Computed values

## diamond-cubic Ge (space group Fd-3m), C on Ge's site next to a vacancy of Ge, at the measured lattice, charge -1, spin 1/2, about Cs symmetry, nucleus: Ge with 4 Ge at 2.44 to 2.48 Å, 3.55 Å from the atom with the most spin, mean of 2 alike
DD-PBE0 on HSE06 geometries results
remark: sensitive to the k-mesh; rough, as it's sensitive to the k-mesh; the isotropic part lacks core polarization
isotropic ⁷³Ge hyperfine constant: -12.0 MHz
⁷³Ge anisotropic hf coupling A_aniso (A∥ = A_iso + 2A_aniso): -2.60 MHz

## rutile GeO₂ (space group P4₂/mnm), missing Ge atom neighboring a Si dopant on a Ge site, charge -2, spin 1, about C1 symmetry, nucleus: Ge with 6 O at 1.85 to 1.91 Å, 1.91 Å from the atom with the most spin
HSE06 hybrid DFT results
remark: the isotropic part lacks core polarization
isotropic ⁷³Ge hyperfine constant: 5.81 MHz
⁷³Ge anisotropic hf coupling A_aniso (A∥ = A_iso + 2A_aniso): -0.12 MHz

## zincblende SiGe, Ni dopant on a Si site, an ordered alloy, charge -2, spin 1, about C3v symmetry, nucleus: Ge with 1 Ni at 2.33 Å and 3 Si at 2.37 Å, 2.33 Å from the atom with the most spin
r2SCAN on HSE06 geometries results
remark: rough, as it's sensitive to the k-mesh; the isotropic part lacks core polarization
isotropic ⁷³Ge hyperfine constant: 3.61 MHz
⁷³Ge anisotropic hf coupling A_aniso (A∥ = A_iso + 2A_aniso): 0.11 MHz

## wurtzite AlN, Mg dopant on an Al site neighboring a Ge dopant on an Al site, charge -1, spin 1/2, about C1 symmetry, nucleus: Ge with 4 N at 1.90 to 2.00 Å, part of the defect and with the most spin
PBEsol on HSE06 geometries results
remark: this charge is never the stable one; the isotropic part lacks core polarization
isotropic ⁷³Ge hyperfine constant: -473 MHz
⁷³Ge anisotropic hf coupling A_aniso (A∥ = A_iso + 2A_aniso): -6.14 MHz